First-principles data

Crystal; System; Method; ⁶⁹Ga quadrupole coupling constant [MHz]; Atomic spin population (Voronoi partitioning) [electrons]
wurtzite gallium mononitride; boron-lithium pair (B_{Ga}–Li_{Ga}), charge -1, spin 1/2, about C1 symmetry, nucleus: Ga with 4 N at 1.92 to 2.02 Å, 2.02 Å from the atom with the most spin; PBEsol on HSE06 geometries; 16.0; -0.002
β-gallium sesquioxide; fluorine-iron pair (F_{O}–Fe_{Ga}), charge 0, spin 2, on the O site with 3 Ga at a mean 1.91 Å and the Ga site with 6 O at a mean 2.00 Å, about C1 symmetry, nucleus: Ga with 4 O at 1.81 to 1.86 Å, 3.37 Å from the atom with the most spin; DD-PBE0 on HSE06 geometries; 17.6; 0.005